We ran r2SCAN+SOC on Bi<sub>4</sub>As<sub>3</sub> (R-3m) (remark: doubtful) and found that its mean density of states in a window of roughly ±0.4 eV centred on E<sub>F</sub> is 0.502 states/eV per atom.
We ran PBEsol on a sodium atom occupying a strontium lattice site in ordered SrMg<sub>2</sub>Sn<sub>0.5</sub>Ge<sub>1.5</sub> (C222) (1 in 6) and found that its mean density of states in a window of roughly ±0.4 eV centred on E<sub>F</sub> is 0.256 states/eV per atom.
We ran r2SCAN+rVV10 on the (110) surface of Sc<sub>4</sub>FeGa<sub>3</sub> (P4/mmm) (6.8 Å film) and found that its electron work function is 4.00 eV.
We ran MACE-MPA-0 (machine-learned potential) on a lanthanum atom occupying a neptunium lattice site in YNpSb<sub>2</sub> (P4/mmm) (1 in 8) and found that its ΔE<sub>sub</sub> is -2.08 eV.
We ran HSE06 on a manganese atom occupying a cadmium lattice site in stannite-type Cu<sub>2</sub>CdGeTe<sub>4</sub> (1 in 5) and found that its ΔE<sub>sub</sub> is -0.22 eV.
We ran WC on Hg substituting for Ag in chalcopyrite AgGaS2 (I-42d) (1 in 8) (remark: doubtful: it includes the strain energy of another functional's geometry) and found that its ΔE<sub>sub</sub> is 1.07 eV.
When the (11-20) surface of TlCrOsO<sub>6</sub> (P312) (10.2 Å film) is calculated with HSE06, the maximum atom-resolved spin moment is 2.003 Bohr magnetons.
When BaIrNiAs<sub>2</sub> (I-4m2) is calculated with HSE06, the mean density of states in a window of roughly ±0.2 eV centred on E<sub>F</sub> is 0.608 states/eV per atom.